Calculated properties

When Si replacing Hf complexed with Y replacing Hf (Si_Hf–Y_Hf) in baddeleyite-type HfO2 is calculated with PBE0 (remark: the host may rearrange around Y_Hf(+1)), the pair binding energy (positive means attraction) for Si_Hf^{+1} + Y_Hf^{+1} → (Si_Hf-Y_Hf)^{+2} is 0.56 eV.